First-principles data

BaMgGa3 (space group I-4m2, No. 119) by r²SCAN+SOC → density of states N(E) averaged over approximately EF ± 0.4 eV 0.323 states/eV per atom
Hf2ZrSe2Te4 (space group P3m1, No. 156), Sb substituting for Se (next to 3 Zr), 1/8 substitution by MS-B86bl → density of states N(E) averaged over approximately EF ± 0.4 eV 0.233 states/eV per atom